Compound	System	Theory	Remark	Anharmonic wavenumber ν̃_anh (Morse approximation) [cm⁻¹]
(101̄0) surface of β-Si₃N₄ bearing 4.5 NH₂ and 4.5 NH per square nanometer	band of the symmetric N-H stretch of hydrogen-bonded NH2 bonded to Si (2 modes per cell) at the reacting site before the step N-H* + SiMe3(NMe2) → N-SiMe3* + HNMe2, A_cell = 1.3 nm²	r2SCAN+rVV10	such values missed their lab check in r2SCAN+rVV10; rough for a hydrogen-bonded group	3258
H₂S/zb-ZnS(110) (one molecule per top-layer Zn, 1/3 dissociated into SH and H)	band of the free S-H stretch of hydrogen-bonded SH2 bonded to Zn (mixed with the S-H stretch of SH bonded to Zn; one mode per cell), A_cell = 1.2 nm²	r2SCAN+rVV10	rough for a hydrogen-bonded group	2539
hydroxylated (101) face of α-cristobalite SiO₂ with 4.9 OH nm⁻² present as single silanols	band of the O-H stretch of hydrogen-bonded OH bonded to Si (one mode per cell) at the reacting site after the step O-HfCl(OH)2* + H2O → O-Hf(OH)3* + HCl (earlier: HfCl4 binds at O-H and loses Cl as HCl, then H2O replaces the grafted group's Cl with OH, releasing HCl (twice)), A_cell = 1.6 nm²	r2SCAN+rVV10	such values missed their lab check in r2SCAN+rVV10; the product may have lower forms; rough for a hydrogen-bonded group	3067
hydroxyl-terminated α-Al₂O₃(0001) (15.3 μ-OH/nm²)	band of the O-H stretch of hydrogen-bonded OH bonded to two Al (the higher in wavenumber of 2 such; one mode per cell) at the reacting site before the step O-H* + O-HfCl3* → (O)2HfCl2* + HCl (earlier: HfCl4 binds at O-H and loses Cl as HCl), A_cell = 1.4 nm²	r2SCAN+rVV10	such values missed their lab check in r2SCAN+rVV10; rough for a hydrogen-bonded group	3498
amorphous HfO2 with 6.7 OH per nm²	band of the O-H stretch of hydrogen-bonded OH bonded to Hf (one mode per cell) at the reacting site before the step O-H* + HfCl4 → O-HfCl3* + HCl, 1.2 nm² cell	r2SCAN+rVV10	such values missed their lab check in r2SCAN+rVV10; one small patch, and a learned potential made the glass; rough for a hydrogen-bonded group	3440